Fr2Te3(110) (No. 36), 20.8 Å thick film | r²SCAN+D4 | ionization energy 4.1 eV
galena (PbS) (Fm-3m), (110) surface, 12.5 Å film | DFT (LDA) | ionization energy 4.8 eV; vs experiment: PbS (Fm-3m): ionisation energy 5 eV (photoemission threshold)
CoCl3, ultrathin sheet | N12-SX | ionization energy 8.2 eV
InGa2B2Sb5 (R3m), (11-20) surface, 8.2 Å film | DFT-PBEsol | ionization energy 4.6 eV